Simulation summary

LDA run on Zr3TiBi2P2 [P3m1] finished: average volume per atom = 20.2 Å³ per atom
LDA run on Pd4AuCuSn2 [Amm2] finished: average volume per atom = 15.5 Å³ per atom